Sr2CuO2I2 (I4/mmm): theory against experiment

Lattice constant a. Calculations give 4.034 Å with PBE+D3(BJ). Experiment gives 4.03 Å (K2NiF4 type).